Formula; Symmetry; Case; Theory; Remark; Substitution energy [eV]
inverse spinel Ga2MgO4; Imma, #74; Sn dopant on a Ga site (Sn_Ga) (4-fold site), 1 in 16; DFT (LDA); doubtful: it includes the strain energy of another functional's geometry; 2.44